DFT results

PET-OMat-S (machine-learned potential) predicts that MnGaLi2Se4 (space group P2/m) has a V/N of 19 Å^3/atom.
r2SCAN meta-GGA gives Cu3Ti-type SnCu3 a longest center-to-vertex distance in the Cu coordination polyhedron of 2.967 Å.
r2SCAN meta-GGA gives CuBiTe (space group C2/c) a Debye temperature from elastic constants of 154.0 K.
PBEsol+D3(BJ) predicts that SbGaO2Se (space group P4mm) (+0.75% biaxial strain in the (001) plane) has a calculated direct band gap of 1.508 eV.